r2SCAN+rVV10 with HSE06 band edges gives F on Se's site in CaYCuTeSe2 in Cmcm (in the growth that favours it most) a charge-state +1 formation energy (EF at the VB maximum) of 1.16 eV, a charge-state 0 formation energy (EF at the VB maximum) of 2.58 eV and a charge-state -1 formation energy (EF at the VB maximum) of 4.07 eV.
r2SCAN+rVV10 with HSE06 band edges gives an O(S) center in orthorhombic CsCuS₄ in P2₁2₁2₁, No. 19 (under growth conditions most conducive to the defect, on the 4a site at (0.18, 0.9, 0.1)) (remark: further charges may be stable) a charge-state +2 formation energy (EF at the VB maximum) of 1.87 eV and a charge-state 0 formation energy (EF at the VB maximum) of 1.46 eV.
r2SCAN with HSE06 band edges gives O vacancy in Ag2WO4 in Pnnm (site 8h at 0.19 0.42 0.26, in equilibrium with the phases into which the crystal would decompose) (remark: further charges may be stable) a charge-state +2 formation energy (EF at the VB maximum) of -0.39 eV, a charge-state +1 formation energy (EF at the VB maximum) of 1.63 eV, a charge-state 0 formation energy (EF at the VB maximum) of 3.13 eV and a charge-state -1 formation energy (EF at the VB maximum) of 5.62 eV.
r2SCAN with HSE06 band edges gives K on Cs's site in Cs(NH3)NH2 in Pnma (in equilibrium with the phases into which the crystal would decompose) a charge-state +1 formation energy (EF at the VB maximum) of -0.65 eV and a charge-state 0 formation energy (EF at the VB maximum) of 0.23 eV.
r2SCAN+rVV10 with HSE06 band edges gives interstitial O in Sr3SiO in Pnma (in the growth that favours it most) (remark: further charges may be stable) a charge-state 0 formation energy (EF at the VB maximum) of 1.15 eV.
r2SCAN+rVV10 with HSE06 band edges gives interstitial H in CsNb4Br11 in Pmma (in the growth that favours it most) a charge-state +1 formation energy (EF at the VB maximum) of 1.00 eV, a charge-state 0 formation energy (EF at the VB maximum) of 1.18 eV and a charge-state -1 formation energy (EF at the VB maximum) of 2.39 eV.
r2SCAN with HSE06 band edges predicts that a W(C) center in 3C-SiC in F4̄3m, No. 216 (at the allowed chemical potentials that minimize its formation energy) (remark: further charges may be stable) has a charge-state +3 formation energy (EF at the VB maximum) of 5.91 eV, a charge-state +2 formation energy (EF at the VB maximum) of 5.88 eV and a charge-state +1 formation energy (EF at the VB maximum) of 7.11 eV.
r2SCAN with HSE06 band edges gives a Cl(O) center in monoclinic NaVO₂F₂ in P2₁, No. 4 (under growth conditions most conducive to the defect, on the 2a site at (0.22, 0.04, 0.56)) (remark: further charges may be stable) a charge-state +1 formation energy (EF at the VB maximum) of -1.74 eV and a charge-state 0 formation energy (EF at the VB maximum) of 0.81 eV.
r2SCAN with HSE06 band edges predicts that Zr on Nd's site in Nd(SO4)(OH) in P21/c (in the growth that favours it most) has a charge-state +1 formation energy (EF at the VB maximum) of -1.84 eV, a charge-state 0 formation energy (EF at the VB maximum) of 3.14 eV and a charge-state -1 formation energy (EF at the VB maximum) of 9.78 eV.
r2SCAN+rVV10 with HSE06 band edges predicts that a Bi(Pb) center in rock-salt PbTe (at the allowed chemical potentials that minimize its formation energy) has a charge-state +1 formation energy (EF at the VB maximum) of -0.43 eV and a charge-state 0 formation energy (EF at the VB maximum) of 0.71 eV.
r2SCAN with HSE06 band edges predicts that O on P's site in Sr3(BO3)P in P63/mmc (in the growth that favours it most) has a charge-state +1 formation energy (EF at the VB maximum) of 0.70 eV, a charge-state 0 formation energy (EF at the VB maximum) of 2.40 eV and a charge-state -1 formation energy (EF at the VB maximum) of 4.97 eV.
r2SCAN with HSE06 band edges predicts that an Al(Mg) center in monoclinic MgTeO₄ in P2/c, No. 13 (assuming phase equilibrium with the bulk decomposition products) (remark: further charges may be stable) has a charge-state +1 formation energy (EF at the VB maximum) of -1.53 eV.
r2SCAN with HSE06 band edges predicts that a V(O) center in monoclinic BaZn₂(AsO₄)₂ in P2₁/c, No. 14 (4e site at (0.44, 0.64, 0.62), most favorable growth conditions for the defect) (remark: further charges may be stable) has a charge-state +2 formation energy (EF at the VB maximum) of -2.92 eV, a charge-state +1 formation energy (EF at the VB maximum) of -0.85 eV and a charge-state 0 formation energy (EF at the VB maximum) of 1.08 eV.
r2SCAN with HSE06 band edges gives a Cr(In) center in orthorhombic Ca₃InP₃ in Pnma, No. 62 (at the allowed chemical potentials that minimize its formation energy) a charge-state +3 formation energy (EF at the VB maximum) of 0.67 eV, a charge-state +2 formation energy (EF at the VB maximum) of 0.09 eV, a charge-state +1 formation energy (EF at the VB maximum) of -0.10 eV, a charge-state 0 formation energy (EF at the VB maximum) of 0.41 eV, a charge-state -1 formation energy (EF at the VB maximum) of 1.24 eV and a charge-state -2 formation energy (EF at the VB maximum) of 2.61 eV.
r2SCAN+rVV10 with HSE06 band edges gives a Li(Hg) center in monoclinic Cu₂HgSnTe₂Se₂ in C2, No. 5 (at the allowed chemical potentials that minimize its formation energy) a charge-state 0 formation energy (EF at the VB maximum) of 0.43 eV and a charge-state -1 formation energy (EF at the VB maximum) of 0.47 eV.
r2SCAN with HSE06 band edges gives a V(Se) center in monoclinic Cu₂HgSnSe₃S in Cm, No. 8 (4b (0.14 0.24 0.77), allowed μi giving the lowest defect E_form) a charge-state 0 formation energy (EF at the VB maximum) of 0.81 eV and a charge-state -2 formation energy (EF at the VB maximum) of 2.59 eV.
r2SCAN with HSE06 band edges gives O vacancy in Rb2Na3ReO6 in C2/m (site 4i at 0.3 0 0.67, in the growth that favours it most) (remark: further charges may be stable) a charge-state +2 formation energy (EF at the VB maximum) of -4.84 eV and a charge-state +1 formation energy (EF at the VB maximum) of -2.65 eV.
r2SCAN with HSE06 band edges gives a V(F) center in rhombohedral CsBiF₆ in R3̄, No. 148 (at the allowed chemical potentials that minimize its formation energy) a charge-state +1 formation energy (EF at the VB maximum) of -1.71 eV, a charge-state 0 formation energy (EF at the VB maximum) of 1.21 eV and a charge-state -1 formation energy (EF at the VB maximum) of 5.71 eV.
r2SCAN with HSE06 band edges predicts that O vacancy in ScInO3 in R-3 (in the growth that favours it most) (remark: further charges may be stable) has a charge-state +2 formation energy (EF at the VB maximum) of -3.63 eV, a charge-state +1 formation energy (EF at the VB maximum) of -0.91 eV and a charge-state 0 formation energy (EF at the VB maximum) of 1.91 eV.
r2SCAN with HSE06 band edges gives a Hᵢ center in β-SrAl₂O₄ in P6₃, No. 173 (at the allowed chemical potentials that minimize its formation energy) a charge-state +1 formation energy (EF at the VB maximum) of -1.93 eV, a charge-state 0 formation energy (EF at the VB maximum) of 2.97 eV and a charge-state -1 formation energy (EF at the VB maximum) of 5.92 eV.
r2SCAN with HSE06 band edges gives interstitial H in LaMg2NbN4 in Pmn21 (in the growth that favours it most) a charge-state +1 formation energy (EF at the VB maximum) of -0.89 eV and a charge-state -1 formation energy (EF at the VB maximum) of 3.89 eV.
r2SCAN with HSE06 band edges gives a V(O) center in tetragonal Sr₃Sc₂O₆ in I4/mmm, No. 139 (Wyckoff position 8g (0, 0.5, 0.08), chemical potential limit giving the lowest defect formation energy) (remark: further charges may be stable) a charge-state +2 formation energy (EF at the VB maximum) of -5.71 eV, a charge-state +1 formation energy (EF at the VB maximum) of -2.83 eV and a charge-state 0 formation energy (EF at the VB maximum) of 0.82 eV.
r2SCAN with HSE06 band edges gives O on N's site in Al6C3N2 in R-3m (in the growth that favours it most) (remark: further charges may be stable) a charge-state +1 formation energy (EF at the VB maximum) of 0.23 eV.
r2SCAN+rVV10 with HSE06 band edges predicts that a Hᵢ center in stannite-type Cu₂CdGeTe₄ (at the allowed chemical potentials that minimize its formation energy) has a charge-state +1 formation energy (EF at the VB maximum) of 1.40 eV, a charge-state 0 formation energy (EF at the VB maximum) of 2.07 eV and a charge-state -1 formation energy (EF at the VB maximum) of 2.87 eV.